Simulation summary

We ran r²SCAN on an oxygen vacancy near the a-Al2O3/β-Ga2O3(-201) interface (6.0 Å into the β-Ga2O3 from interface 2, at a site bonded to 4 Ga) (remark: one site in one model; one charge is only metastable; the same calculation in HSE06 missed its lab check) and found that its (+2/+1) charge transition level above the VBM of β-Ga2O3 is 3.10 eV.